a-Si3N4 with 4.3 F/nm² and 4.3 NH/nm², reaction Hf(OtBu)4 → Hf(OtBu)3* + OtBu* (opening one of the surface's Si-N bonds; Hf(OtBu)4 = tetrakis(tert-butoxo)hafnium), A = 1.16 nm² per cell by r2SCAN+rVV10 (remark: its edge-sharing tetrahedra may be unusually reactive; one patch of a glass that a learned potential made; the slab has a lower form) -> length of the new Hf-N bond in the product 2.07 angstrom, length of the new O-Si bond in the product 1.63 angstrom
bare TaN(100) (cubic, distorted), tetrakis(dimethylamido)hafnium adsorbed on a full inhibitor layer of 3-hexyne (bound by hexyne → C6H9* + ½ H2; 3.2 per nm²), less one molecule per cell,, 10 Pa gas pressure, 1.54 nm² cell by transition-state theory on optB88-vdW//r2SCAN+rVV10 (remark: not checked against measurements; its electronic state is in doubt; the ideal slab's distortion is peculiar to this cell; with estimated vibrations) -> log10(θ) at adsorption-desorption equilibrium for the intact molecule, 250 °C, reactions ignored -4.2
methylated a-SiO2 representing SiOCH, with surface densities of 2.8 nm⁻² for Si-CH3 and 1.4 nm⁻² for OH, reaction O-H* + Ni(dmap)2 → O-Ni(dmap)* + Hdmap (Ni(dmap)2 = bis(1-dimethylamino-2-propoxo)nickel) at a full inhibitor layer of (dimethylamino)trimethylsilane (bound by SiMe3(NMe2) + H* → SiC3H9* + C2H7N; 0.7 per nm²), 10 Pa gas pressure, 1.45 nm² cell by transition-state theory on rev-vdW-DF2//r2SCAN+rVV10 (remark: not checked against measurements; an unconfirmed saddle; one patch of a glass that a learned potential made; the slab may have a lower form; with estimated vibrations) -> log10 of net reaction events per site per second at 150 °C, disregarding competing reactions -8.2, log10 of net reaction events per site per second at 250 °C, disregarding competing reactions -5.7, log10 of net reaction events per site per second at 350 °C, disregarding competing reactions -4.6
bare W(110), reaction C4H7O* + H2O → C4H8O + OH* at a full inhibitor layer of butanoic acid (bound by nPrCOOH → C4H7O* + O* + ½ H2; 4.0 per nm²), 1.48 nm² cell, gas at 10 Pa by transition-state theory on r2SCAN+rVV10 (remark: this method missed its lab check on layers' densities and losses) -> lg(k_des/s⁻¹) for gaseous product desorption, T = 250 °C -0.2, decadic logarithm of the reaction probability per incident molecule at 250 °C -6.7
pristine Ru(0001), reaction [C8H17S]* + HfCl4 → Cl* + [C8H17S]HfCl3 at a full inhibitor layer of 1-octanethiol (bound by OctSH → C8H17S* + ½ H2; 5.7 per nm²), less one molecule per cell,, A = 1.57 nm² per cell by rev-vdW-DF2//r2SCAN+rVV10 (remark: not checked against measurements; the reference layer relaxed to a lower form) -> reaction energy between isolated reactants and isolated products 2.16 eV
amorphous HfO2 at an OH density of 6.7 per nm² on which Ru(cymene)(chd) has bound as O-Ru(cymene)(chd·H)* by taking H from a surface O-H*, reaction Ru(cymene)(chd·H)* + H2 → RuH(cymene)(chd·H)* + H* (with that H on an atom that held the fragment), A = 1.19 nm² per cell by r2SCAN+rVV10 (remark: one patch of a glass that a learned potential made) -> lower bound on ν_imag of the transition state 858 cm⁻¹
bare TiN(100) slab, bis(ethylcyclopentadienyl)ruthenium adsorbed on a full inhibitor layer of phenylphosphonic acid (bound by PhPO3H2 → PC6H6O3* + ½ H2; 4.5 per nm²), less one molecule per cell,, A = 1.78 nm² per cell by transition-state theory on rev-vdW-DF2//r2SCAN+rVV10 (remark: not checked against measurements; with estimated vibrations) -> log10 of the rate constant for non-dissociative desorption in s⁻¹ at 150 °C 12.2
(0001) facet of wurtzite-type ZnO bearing 5.6 bridging hydroxyl (OH) groups per square nanometer, reaction MoCl5 → MoCl4* + Cl* at a full inhibitor layer of aniline (bound by aniline + OH* → C6H6N* + H2O; 4.9 per nm²), A = 1.44 nm² per cell by rev-vdW-DF2//r2SCAN+rVV10 (remark: not checked against measurements; a structure isn't fully relaxed; from a constrained structure, not a true saddle; the adsorbed precursor is ionized, so this holds only at about one per cell; the polar slab has an unscreened field) -> transition-state energy relative to the adsorbed state 7.08 eV